At the the study of doping limits (r2SCAN+rVV10, against HSE06's band edges) level, K3BiO3 (I-43m) shows an EC − EF at the n-type doping limit of 0.45 eV.
According to the study of doping limits (r2SCAN, against HSE06's band edges), Li3CuGa4Si8O24 (P1) has an EC − EF at the n-type doping limit of 3.58 eV.